DFT results

We ran DFT-PBEsol on 6H-SiC (P63mc starting geometry) and found that its relative total energy (P3m1 phase taken as zero) is -0.44 meV/atom.